DFT results

With HSE06, we obtain for a neutral missing W atom in TiNbWRu (space group Pmmm, no. 47) (32-atom cell, chemical potentials of the pure elements) (remark: doubtful: it includes the strain energy of another functional's geometry) a formation enthalpy of 2.05 eV.
Calculations on the Ti₄SiC₂Sb(112̄0) surface (space group P6̄m2, no. 187) (thickness t = 6.2 Å) with HSE06 yield a theoretical Eg of 0.00 eV.
With r2SCAN, we obtain for a neutral missing Rh atom (next to 12 Rh) in YRh₇ (space group Fm3̄m, no. 225) (periodic cell with 32 atoms) a mean density of states in a window of roughly ±0.4 eV centred on EF of 1.010 states/eV per atom.
With PBEsol, we obtain for the TaVSi(001) surface (space group Pnma, no. 62) (thickness t = 11.8 Å) a theoretical Eg of 0.00 eV.
Calculations on a neutral Y-on-Pt antisite (4-fold site) in Y2FePt3Ge4 (space group P-4m2) (30-atom cell) with r2SCAN (remark: doubtful) yield a total spin magnetic moment of the cell of 7.585 μB.
With PBEsol+DMFT, we obtain for Mo substituting for Ag in AgInTe2 (space group I-42d) (1 in 8) a largest paramagnetic-state d-shell local moment at long times of 1.185 μB and an instantaneous d-shell moment (maximum over sites) of 2.050 μB.
With PBEsol, we obtain for C at the B position in Ba₂AgB₂O₆ (space group C2/m, no. 12) (1/6 substitution) (remark: doubtful: the average over energy may be far from the value at the Fermi level itself, and can even change the other way) a mean density of states in a window of roughly ±0.4 eV centred on EF of 0.119 states/eV per atom.
Calculations on the (11-20) surface of Al4P2AsSb (space group P3m1) (4.0 Å film) with BEEF-vdW yield a CBM depth below vacuum of 3.85 eV.